Relaxed structures from a DFT study of the step O-H* + Si(nPr)Cl3 → O-Si(nPr)Cl2* + HCl on hydroxylated α-Al2O3(0001), with 15.3 bridging OH per nm²

They can include metastable forms, forms that only their symmetry keeps from distorting, and reference structures, such as a clean host or a free molecule. Many lattices were held, and may come from another functional. Learned potentials proposed many of the starting structures, and made any amorphous part.

A slab (49 Al, 3 C, 2 Cl, 27 H, 84 O and 1 Si atoms), relaxed in r2SCAN+rVV10 with the first 35 atoms held:
166
Lattice="12.5758 0 0 -6.2879 10.891 0 0 0 21" pbc="T T F"
Al 0.001 0 4.75
Al 8.085 1.556 4.75
Al 3.594 3.112 4.75
Al -0.897 4.668 4.75
Al 7.187 6.224 4.75
Al 2.696 7.78 4.75
Al -1.796 9.335 4.75
O 11.002 0.59 4.887
O 1.299 1.069 4.887
O 3.871 1.453 4.887
O 6.511 2.146 4.887
O 9.383 2.625 4.887
O -0.621 3.009 4.887
O 2.019 3.702 4.887
O 4.892 4.181 4.887
O 7.464 4.565 4.887
O -2.472 5.258 4.887
O 0.401 5.737 4.887
O 2.972 6.121 4.887
O 5.612 6.814 4.887
O -4.091 7.293 4.887
O -1.519 7.677 4.887
O 1.121 8.369 4.887
O 3.994 8.848 4.887
O 6.565 9.233 4.887
O -3.37 9.925 4.887
O -0.498 10.404 4.887
O 2.074 10.788 4.887
Al 5.39 1.038 5.752
Al 0.899 2.594 5.752
Al 8.984 4.149 5.752
Al 4.492 5.705 5.752
Al 0.001 7.261 5.752
Al -4.49 8.817 5.752
Al 3.594 10.373 5.752
Al 2.696 0.518 6.027
Al 10.779 2.075 6.028
Al 6.29 3.631 6.029
Al 1.797 5.19 6.031
Al -2.694 6.742 6.029
Al 5.39 8.298 6.03
Al 0.899 9.855 6.029
O 4.274 0.069 7.029
O 6.788 0.561 7.026
O 9.599 0.932 7.027
O -0.214 1.624 7.028
O 2.296 2.115 7.028
O 5.106 2.487 7.028
O 7.871 3.177 7.029
O 10.384 3.669 7.025
O 0.618 4.047 7.032
O 3.374 4.738 7.035
O 5.89 5.223 7.02
O 8.704 5.598 7.026
O -1.109 6.289 7.031
O 1.4 6.785 7.032
O 4.203 7.151 7.036
O 6.972 7.845 7.025
O -3.093 8.34 7.022
O -0.279 8.713 7.029
O 2.475 9.403 7.03
O 4.991 9.894 7.022
O -4.775 10.269 7.026
Al 8.088 1.555 7.903
Al 3.595 3.112 7.893
Al -0.897 4.667 7.901
Al 7.188 6.218 7.894
Al 2.691 7.786 7.913
Al -1.794 9.335 7.898
Al 6.287 10.89 7.894
Al 5.391 1.039 8.357
Al 0.898 2.593 8.351
Al 8.987 4.147 8.358
Al 4.487 5.709 8.36
Al 0 7.269 8.363
Al -4.491 8.813 8.351
Al 3.588 10.373 8.357
O 8.359 0.124 9.208
O 11.187 0.475 9.208
O 1.107 0.964 9.215
O 3.863 1.68 9.216
O 6.697 2.035 9.213
O 9.203 2.519 9.214
O -0.614 3.228 9.209
O 2.207 3.587 9.216
O 4.714 4.073 9.203
O 7.47 4.785 9.206
O -2.274 5.14 9.21
O 0.233 5.653 9.237
O 2.948 6.347 9.24
O 5.811 6.694 9.192
O 8.305 7.184 9.204
O -1.529 7.904 9.197
O 1.309 8.249 9.237
O 3.805 8.74 9.199
O 6.562 9.451 9.198
O -3.189 9.816 9.205
O -0.689 10.303 9.207
Al 2.686 0.516 10.117
Al 10.788 2.072 10.136
Al 6.302 3.628 10.134
Al 1.818 5.185 10.14
Al -2.691 6.74 10.125
Al 5.398 8.283 10.119
Al 0.899 9.859 10.141
Al 8.069 1.574 10.474
Al 3.597 3.137 10.45
Al -0.895 4.684 10.467
Al 7.174 6.238 10.46
Al 2.69 7.812 10.5
Al -1.824 9.367 10.463
Al 6.249 10.869 10.46
O 4.259 7.308 11.233
O 6.932 0.45 11.347
O 9.616 1.107 11.312
O 5.113 2.65 11.314
O 0.657 4.345 11.335
O 3.197 4.657 11.345
O 6.042 5.109 11.34
O 8.716 5.762 11.305
O -1.315 6.221 11.346
H -0.609 6.889 11.345
O -0.28 8.889 11.272
O 5.125 9.754 11.333
O -4.765 10.449 11.291
O 4.045 0.012 11.359
H 4.809 0.615 11.391
O -0.428 1.493 11.383
H 0.421 1.953 11.391
O 2.392 2.063 11.366
O 7.666 3.098 11.371
O -2.006 3.551 11.358
H 8.413 3.721 11.398
H 3.946 5.278 11.372
O 6.778 7.761 11.355
O -2.941 8.228 11.351
H 7.541 8.363 11.378
O 2.28 9.341 11.367
H 3.033 9.957 11.401
H 1.064 3.515 11.603
O 1.65 6.733 11.608
H 7.268 0.153 12.197
H 9.779 1.338 12.227
H 2.772 1.752 12.195
H 5.281 2.908 12.221
H -1.64 3.285 12.206
H 6.403 4.85 12.192
H 8.882 6.019 12.213
H 4.43 7.393 12.173
H -2.553 7.956 12.189
H -0.1 8.991 12.211
H 5.437 9.462 12.193
H -4.566 10.572 12.219
Si 1.644 6.552 13.208
H -0.845 4.947 13.371
H 1.716 4.162 13.557
H -0.208 2.544 13.815
C 1.203 4.972 14.085
Cl 3.472 7.073 14.104
Cl 0.367 7.965 14.103
C -0.289 4.672 14.271
C -0.54 3.21 14.621
H -1.604 3.016 14.801
H 1.685 5.051 15.068
H -0.679 5.313 15.069
H 0.003 2.92 15.527

A slab (49 Al, 3 C, 2 Cl, 27 H, 84 O and 1 Si atoms), relaxed in rev-vdW-DF2 with the first 35 atoms held:
166
Lattice="12.5758 0 0 -6.2879 10.891 0 0 0 21" pbc="T T F"
Al 0.001 0 4.75
Al 8.085 1.556 4.75
Al 3.594 3.112 4.75
Al -0.897 4.668 4.75
Al 7.187 6.224 4.75
Al 2.696 7.78 4.75
Al -1.796 9.335 4.75
O 11.002 0.59 4.887
O 1.299 1.069 4.887
O 3.871 1.453 4.887
O 6.511 2.146 4.887
O 9.383 2.625 4.887
O -0.621 3.009 4.887
O 2.019 3.702 4.887
O 4.892 4.181 4.887
O 7.464 4.565 4.887
O -2.472 5.258 4.887
O 0.401 5.737 4.887
O 2.972 6.121 4.887
O 5.612 6.814 4.887
O -4.091 7.293 4.887
O -1.519 7.677 4.887
O 1.121 8.369 4.887
O 3.994 8.848 4.887
O 6.565 9.233 4.887
O -3.37 9.925 4.887
O -0.498 10.404 4.887
O 2.074 10.788 4.887
Al 5.39 1.038 5.752
Al 0.899 2.594 5.752
Al 8.984 4.149 5.752
Al 4.492 5.705 5.752
Al 0.001 7.261 5.752
Al -4.49 8.817 5.752
Al 3.594 10.373 5.752
Al 2.695 0.518 6.05
Al 10.779 2.074 6.051
Al 6.29 3.631 6.052
Al 1.797 5.19 6.053
Al -2.694 6.742 6.052
Al 5.39 8.298 6.053
Al 0.899 9.855 6.052
O 6.788 0.559 7.048
O 9.601 0.933 7.049
O 10.385 3.667 7.048
O 5.89 5.221 7.042
O 8.706 5.599 7.048
O 6.97 7.845 7.047
O -3.092 8.338 7.044
O 4.991 9.891 7.045
O -4.773 10.27 7.049
O 4.272 0.07 7.052
O -0.216 1.624 7.05
O 2.297 2.113 7.05
O 5.107 2.489 7.05
O 7.869 3.177 7.052
O 0.619 4.048 7.054
O 3.372 4.739 7.057
O -1.112 6.29 7.053
O 1.4 6.783 7.054
O 4.205 7.153 7.058
O -0.278 8.714 7.051
O 2.473 9.403 7.052
Al 8.087 1.554 7.935
Al 3.595 3.113 7.925
Al -0.896 4.668 7.933
Al 7.189 6.217 7.926
Al 2.692 7.785 7.944
Al -1.794 9.335 7.93
Al 6.286 10.889 7.927
Al 5.39 1.039 8.391
Al 0.897 2.593 8.385
Al 8.988 4.146 8.391
Al 4.487 5.709 8.393
Al 0 7.269 8.395
Al -4.491 8.812 8.385
Al 3.587 10.371 8.39
O 4.718 4.072 9.247
O 5.81 6.695 9.236
O 8.307 7.183 9.249
O -1.531 7.903 9.241
O 3.809 8.739 9.244
O 6.56 9.449 9.244
O 8.357 0.122 9.253
O 11.186 0.476 9.254
O 1.107 0.964 9.262
O 3.861 1.679 9.263
O 6.696 2.036 9.259
O 9.205 2.517 9.26
O -0.615 3.227 9.255
O 2.206 3.59 9.261
O 7.469 4.783 9.252
O -2.274 5.141 9.254
O 0.235 5.653 9.281
O 2.949 6.347 9.283
O 1.308 8.25 9.282
O -3.19 9.818 9.251
O -0.687 10.302 9.253
Al 2.686 0.515 10.172
Al 10.789 2.072 10.191
Al 6.304 3.627 10.19
Al 1.819 5.188 10.198
Al -2.689 6.738 10.179
Al 5.398 8.28 10.175
Al 0.899 9.858 10.197
Al 8.068 1.573 10.537
Al 3.598 3.14 10.51
Al -0.893 4.684 10.529
Al 7.174 6.239 10.522
Al -1.825 9.368 10.526
Al 6.246 10.866 10.521
Al 2.691 7.814 10.561
O 4.261 7.288 11.3
O -0.277 8.868 11.338
O 4.049 0.02 11.433
O 6.917 0.45 11.419
O 9.619 1.089 11.38
O 2.375 2.069 11.437
O 5.115 2.634 11.383
O 7.673 3.104 11.445
O -2.019 3.552 11.426
O 0.662 4.339 11.409
O 3.205 4.667 11.415
O 6.029 5.11 11.411
H 3.965 5.296 11.435
O 8.72 5.744 11.373
O -1.308 6.229 11.416
H -0.595 6.909 11.408
O 6.785 7.767 11.428
O -2.955 8.229 11.423
H 7.559 8.375 11.45
O 2.286 9.349 11.438
O 5.11 9.753 11.406
O -4.762 10.434 11.36
H 4.824 0.63 11.465
O -0.423 1.496 11.458
H 0.442 1.95 11.467
H 8.43 3.735 11.469
H 3.05 9.971 11.469
H 1.081 3.495 11.656
O 1.637 6.737 11.68
H 7.267 0.145 12.273
H 9.78 1.333 12.304
H 2.764 1.754 12.273
H 5.282 2.906 12.297
H -1.642 3.281 12.28
H 6.401 4.845 12.268
H 8.885 6.015 12.288
H 4.423 7.392 12.253
H -2.558 7.951 12.266
H -0.099 8.978 12.289
H 5.439 9.454 12.269
H -4.564 10.575 12.296
Si 1.645 6.554 13.293
H -0.851 4.944 13.464
H 1.717 4.151 13.646
H -0.222 2.529 13.93
C 1.205 4.966 14.183
Cl 3.488 7.092 14.194
Cl 0.369 7.99 14.197
C -0.292 4.672 14.374
C -0.553 3.209 14.736
H -1.627 3.023 14.916
H 1.696 5.048 15.17
H -0.684 5.326 15.172
H -0.012 2.919 15.653

A slab (49 Al, 3 C, 2 Cl, 27 H, 84 O and 1 Si atoms), relaxed in PBEsol with the first 35 atoms held:
166
Lattice="12.5758 0 0 -6.2879 10.891 0 0 0 21" pbc="T T F"
Al 0.001 0 4.75
Al 8.085 1.556 4.75
Al 3.594 3.112 4.75
Al -0.897 4.668 4.75
Al 7.187 6.224 4.75
Al 2.696 7.78 4.75
Al -1.796 9.335 4.75
O 11.002 0.59 4.887
O 1.299 1.069 4.887
O 3.871 1.453 4.887
O 6.511 2.146 4.887
O 9.383 2.625 4.887
O -0.621 3.009 4.887
O 2.019 3.702 4.887
O 4.892 4.181 4.887
O 7.464 4.565 4.887
O -2.472 5.258 4.887
O 0.401 5.737 4.887
O 2.972 6.121 4.887
O 5.612 6.814 4.887
O -4.091 7.293 4.887
O -1.519 7.677 4.887
O 1.121 8.369 4.887
O 3.994 8.848 4.887
O 6.565 9.233 4.887
O -3.37 9.925 4.887
O -0.498 10.404 4.887
O 2.074 10.788 4.887
Al 5.39 1.038 5.752
Al 0.899 2.594 5.752
Al 8.984 4.149 5.752
Al 4.492 5.705 5.752
Al 0.001 7.261 5.752
Al -4.49 8.817 5.752
Al 3.594 10.373 5.752
Al 2.696 0.518 6.041
Al 10.779 2.075 6.043
Al 6.291 3.631 6.043
Al 1.796 5.191 6.045
Al -2.693 6.742 6.043
Al 5.39 8.298 6.045
Al 0.899 9.855 6.044
O 4.272 0.07 7.042
O 6.786 0.558 7.039
O 9.602 0.932 7.039
O -0.216 1.625 7.04
O 2.296 2.113 7.04
O 5.108 2.487 7.04
O 7.87 3.178 7.042
O 10.384 3.667 7.038
O 0.62 4.048 7.044
O 3.373 4.74 7.047
O 5.889 5.221 7.032
O 8.707 5.598 7.038
O -1.111 6.291 7.043
O 1.399 6.783 7.043
O 4.206 7.152 7.047
O 6.97 7.845 7.037
O -3.094 8.337 7.034
O -0.277 8.713 7.041
O 2.474 9.404 7.042
O 4.99 9.891 7.035
O -4.772 10.269 7.038
Al 8.088 1.553 7.92
Al 3.595 3.113 7.908
Al -0.896 4.668 7.919
Al 7.189 6.216 7.911
Al 2.691 7.785 7.928
Al -1.795 9.333 7.916
Al 6.286 10.889 7.91
Al 5.39 1.037 8.375
Al 0.898 2.594 8.369
Al 8.989 4.145 8.375
Al 4.486 5.709 8.377
Al 0 7.269 8.38
Al -4.493 8.811 8.368
Al 3.588 10.371 8.375
O 8.359 0.124 9.232
O 11.187 0.474 9.235
O 1.105 0.963 9.238
O 3.861 1.682 9.24
O 6.698 2.034 9.238
O 9.205 2.518 9.241
O -0.613 3.228 9.233
O 2.207 3.591 9.24
O 4.716 4.072 9.224
O 7.47 4.784 9.229
O -2.272 5.138 9.235
O 5.81 6.692 9.218
O 8.305 7.181 9.227
O -1.531 7.904 9.22
O 3.809 8.739 9.224
O 6.561 9.45 9.221
O -3.19 9.815 9.23
O -0.69 10.301 9.235
O 0.234 5.654 9.262
O 2.949 6.35 9.26
O 1.31 8.251 9.26
Al 2.684 0.515 10.139
Al -2.691 6.737 10.149
Al 10.792 2.072 10.166
Al 6.303 3.625 10.159
Al 1.82 5.193 10.177
Al 5.399 8.279 10.151
Al 0.898 9.858 10.171
Al 8.07 1.573 10.51
Al 3.597 3.143 10.48
Al -0.889 4.684 10.504
Al 7.172 6.236 10.495
Al 2.695 7.819 10.53
Al -1.828 9.37 10.503
Al 6.244 10.864 10.495
O 8.719 5.741 11.341
O 4.261 7.287 11.273
O -0.28 8.869 11.31
O -4.761 10.432 11.324
O 4.039 0.027 11.4
O 6.923 0.447 11.388
H 4.815 0.641 11.423
O 9.621 1.09 11.35
O -0.42 1.494 11.431
H 0.457 1.933 11.43
O 2.364 2.074 11.4
O 5.111 2.63 11.35
O 7.67 3.106 11.412
O -2.004 3.546 11.405
H 8.425 3.743 11.424
O 0.667 4.335 11.382
O 3.206 4.668 11.383
O 6.037 5.1 11.385
H 3.964 5.304 11.397
O -1.31 6.231 11.387
H -0.604 6.921 11.36
O 6.787 7.767 11.396
O -2.952 8.223 11.395
H 7.565 8.374 11.403
O 2.285 9.352 11.405
O 5.117 9.745 11.379
H 3.048 9.979 11.43
H 1.095 3.478 11.582
O 1.642 6.736 11.639
H 7.299 0.113 12.22
H 2.766 1.742 12.224
H -1.581 3.256 12.232
H 6.458 4.802 12.208
H 8.885 6.038 12.247
H 4.397 7.393 12.232
H -2.517 7.918 12.211
H 5.483 9.416 12.216
H 9.781 1.364 12.265
H 5.279 2.932 12.255
H -0.081 8.942 12.262
H -4.552 10.58 12.256
Si 1.65 6.556 13.25
H -0.849 4.964 13.426
H 1.693 4.165 13.592
H -0.269 2.564 13.957
C 1.198 4.983 14.143
Cl 3.485 7.086 14.143
Cl 0.393 8.003 14.138
C -0.292 4.713 14.346
C -0.568 3.272 14.754
H -1.639 3.106 14.968
H 1.709 5.06 15.122
H -0.676 5.401 15.12
H -0.005 2.994 15.662
